Pb$_{21}$CoV$_7$O$_{32}$(PO$_4$)$_6$ (R3) by r²SCAN+rVV10 → density 7.52 g/cm³, energy above competing phases 29 meV/atom, cohesive energy 5.13 eV/atom
Cs2LiGe3Sb (P213) by r²SCAN → density 4.30 g/cm³, energy above competing phases 26 meV/atom, cohesive energy 2.81 eV/atom
Ca$_3$O(CO$_4$) (Pnma) by r²SCAN → bulk modulus 110 GPa
KRhGa2 (P4/nmm) by a search for other structures (r²SCAN+rVV10, from learned potentials' guesses) → height above the crystal of the lowest other structure that a search finds -97 meV per atom
Y$_5$IrSn$_3$ (P6$_3$/mcm) by r²SCAN (remark: the magnetic order is undecided) → largest atomic moment 0.09 μB, magnetisation 0.00 T, size of the spin polarisation at Fermi level 9 %
YSc4N5 (R-3m) by r²SCAN → calculated least direct gap 1.16 eV
TaRu$_2$Zn (Fm$\bar{3}$m) by r²SCAN → net moment 0.0 μB per atom
GeWO$_4$ (P2$_1$3) by r²SCAN → density 5.48 g/cm³, energy above competing phases 120 meV/atom, cohesive energy 5.76 eV/atom
LiScHf4Zr15O39 (P1) by HSE → calculated least direct gap 2.23 eV
RbZn$_2$GaS$_4$ (C2/c), As dopant on a S site by the study of a defect (r²SCAN, against HSE06's band edges) → defect's formation energy in mid-gap, under the growth that favours it 1.06 eV
HfTaCN (P63mc), (20-23) surface by r²SCAN → surface energy 2.8 J/m²
Ba$_5$Sc$_2$Nb$_{14}$O$_{23}$F$_2$ (I4/mmm) by r²SCAN → density 6.46 g/cm³, energy above competing phases 52 meV/atom, cohesive energy 6.61 eV/atom, states at Fermi level 0.15 per eV per atom